Zr6SnGeSi2 [Amm2] | DFT-PBEsol | density of states within about 0.4 eV of the Fermi level 0.721 states/eV per atom | energy of mixing from Zr3GeSi and Zr3SnSi in the Cmmm structure 5.860 meV/atom
VTa2NbC4 [R-3m], Cr at the Nb position, 1 out of 4 | r2SCAN+rVV10 (remark: doubtful) | density of states within about 0.4 eV of the Fermi level 0.351 states/eV per atom | spin polarisation near the Fermi level -2.65 % | net spin moment of the cell 2.492 μB | largest spin moment on one atom 2.221 μB
V2TiMoO8 [Immm], P at the O position (next to 1 Mo, 1 Ti and 1 V), 1 out of 24 | r2SCAN+D3(BJ)-ATM | density of states within about 0.4 eV of the Fermi level 0.274 states/eV per atom | net spin moment of the cell 11 μB | largest spin moment on one atom 1.588 μB
ZrNiCu4 [F-43m], vanadium at the Zr position, dopant: V, 25% | DFT (LDA) | density of states within about 0.4 eV of the Fermi level 0.558 states/eV per atom
La2Pt4Al3Si [C222], Ga substituting for Pt (site 3 of 3), 1 in 12 | MGGAC | density of states within about 0.4 eV of the Fermi level 0.531 states/eV per atom
Zr5TaC2N4 [P-6m2], neutral missing Ta atom, supercell of 48 atoms | DFT-PBEsol | density of states within about 0.4 eV of the Fermi level 0.269 states/eV per atom
B1 niobium(IV) carbide | DFT-PBEsol | density of states within about 0.4 eV of the Fermi level 0.362 states/eV per atom
SbTe5 [P2/m] | DFT-PBEsol | density of states within about 0.4 eV of the Fermi level 0.477 states/eV per atom
La3Rh2 [R-3] | r2SCAN+SOC | density of states within about 0.4 eV of the Fermi level 0.785 states/eV per atom
FeSi-type PdGa, Sn at the Ga position, 1 out of 16 | DFT-PBEsol | density of states within about 0.4 eV of the Fermi level 0.242 states/eV per atom
TiAu2 [I4/mmm], Zr at the Au position, 1 out of 18 | r2SCAN+rVV10 | density of states within about 0.4 eV of the Fermi level 0.581 states/eV per atom | spin polarisation near the Fermi level 21.05 % | net spin moment of the cell 7.886 μB | largest spin moment on one atom 0.970 μB
Ta5CN4 [P-6m2], P substituting for N (site 2 of 2), 1 in 16 | DFT-PBEsol | density of states within about 0.4 eV of the Fermi level 0.308 states/eV per atom
Ti2TaRu6Al3 [P-3m1] | DFT (LDA) | density of states within about 0.4 eV of the Fermi level 0.687 states/eV per atom
Hf2ZrNbN4 [P4/mmm] | DFT-r2SCAN | density of states within about 0.4 eV of the Fermi level 0.381 states/eV per atom
Ca2PdAu3In2 [P3m1], neutral Au vacancy (next to 1 Au, 4 Ca, 3 In and 3 Pd), 32-atom cell | DFT-PBEsol | density of states within about 0.4 eV of the Fermi level 0.447 states/eV per atom
WRh3 [P6_3/mmc] | HISS | density of states within about 0.4 eV of the Fermi level 0.488 states/eV per atom